According to rev-vdW-DF2, the SiH₄* → SiH₃* + H* step on Si-terminated Mo₃Si(110) at a N(CH₃)₂ precoverage of 3.7 nm⁻² (supercell area of 1.35 nm²) (remark: the layer rearranges into a higher form than its reference, and a lower one may exist; the search may have missed a lower arrangement of the layer) has a Si-H distance in the transition state (breaking bond) of 2.35 Å, a magnitude of the transition state's imaginary frequency (rigid slab) of 531 cm-1, a net Bader charge on the adsorbate in the transition state of -0.55 e and a zero-point correction to the forward barrier of -0.09 eV.
According to PBEsol ΔSCF on r2SCAN+rVV10 geometries, a Br atom (bonded to Hf of the surface; accepting 2 H bonds from O) of reacted HBr (split into Br (on Hf) and H (on O)) on (1̄11)-oriented monoclinic HfO₂ with a hydroxylated surface holding 2.3 terminal OH, 2.3 bridged OH and 2.3 H₂O per square nanometre (coverage 0.76 × 10¹⁴ cm⁻²) (remark: its lab check passed, but had no case like this; other products may be lower) has a core-level Br 3d5/2 binding energy (from the vacuum level of the adsorbate-free surface, calibrated to one measured line) of 73.38 eV.
According to DLPNO-CCSD(T)/CBS//B3LYP-D4 plus ωB97M-V/SMD solvation, the reaction of Si(OH)₃(Ge(SiH₃)₃) with HF in water to yield SiF(OH)₃ and GeH(SiH₃)₃ (1 M undissociated species in pure water, implicit solvent only) (remark: checked against only a few measurements; the continuum hydrates HF too weakly) has a Gibbs energy of reaction at 25 °C of -132.8 kJ/mol.
According to DD-PBE0 on HSE06 geometries, the complex formed by substitutional Ge and substitutional S in cubic diamond (C) (charge -1, spin 1/2, about Cs symmetry, nucleus: C with 4 C at 1.51 to 1.55 Å, 5.3 Å from the atom with the most spin, mean of 2 alike) has an isotropic ¹³C hyperfine coupling a of 19.0 MHz, an axial ¹³C hyperfine coupling b (A∥ = a + 2b) of 1.01 MHz and a net spin on the atom (in its Voronoi cell) of 0.011 electrons.